First-principles data

vdW-DF-C09 predicts that the (10-10) surface of stumpflite (PtSb) (3.7 Å thick film) (remark: doubtful: it includes the strain energy of another functional's geometry) has a surface energy γ of 1.02 J m⁻².

In experiments on CdS (phase not stated), the ionisation energy is 6.7 eV (single crystal, (110) face, 1x1 surface). PW91 predicts that the (110) zinc-blende CdS surface [F-43m] (8.4 Å thick film) has a valence band maximum below the vacuum level of 6.13 eV.